Computed values

corundum (Al<sub>2</sub>O<sub>3</sub>), carbon–vacancy complex (C<sub>Al</sub>–V<sub>Al</sub>), lowest formation energy configuration for each q
functional: HSE06
remark: the supercell may bias an open shell's anisotropy; not checked against measurements
linear strain dependence of the formation energy under in-plane biaxial tension on (001), defect charge -1, Fermi level pinned at the valence band edge: -57 meV/%
strain sensitivity of the defect formation energy under [100] uniaxial tensile stress, signed minimum over orientations (q = -1, Fermi level at VBM): -45 meV/%
upper limit over orientations of the formation energy vs. tensile strain slope, uniaxial stress along [100], charge -1, Fermi energy at the valence band edge: 12 meV/%

β-Ga2O3 (C2/m), Zn on Ga's site next to Zn on Ga's site, in its lowest form at each charge
functional: DD-r2SCAN
remark: the supercell may bias an open shell's anisotropy; not checked against measurements
linear strain dependence of the formation energy under in-plane biaxial tension on (001), defect charge -1, Fermi level pinned at the valence band edge: -119 meV/%
slope of defect formation energy vs. tensile strain, uniaxial stress along [100], charge -1, Fermi level at the valence band edge: -54 meV/%

HfO<sub>2</sub> (Pca2<sub>1</sub>, #29), nitrogen–scandium complex (N<sub>O</sub>–Sc<sub>Hf</sub>), lowest formation energy configuration for each q
functional: HSE06
remark: the supercell may bias an open shell's anisotropy; not checked against measurements
linear strain dependence of the formation energy under in-plane biaxial tension on (001), defect charge +3, Fermi level pinned at the valence band edge: -147 meV/%
slope of defect formation energy vs. tensile strain, uniaxial stress along [100], charge +3, Fermi level at the valence band edge: -71 meV/%

HfZrO<sub>4</sub> (Pc, #7), aluminum–titanium complex (Al<sub>Hf</sub>–Ti<sub>Hf</sub>), ordered phase of the alloy, minimum-energy defect configuration at each q
functional: HSE06
remark: the pair may not be bound; the supercell may bias an open shell's anisotropy; not checked against measurements
linear strain dependence of the formation energy under in-plane biaxial tension on (001), defect charge -3, Fermi level pinned at the valence band edge: -54 meV/%
slope of defect formation energy vs. tensile strain, uniaxial stress along [100], charge -3, Fermi level at the valence band edge: 10 meV/%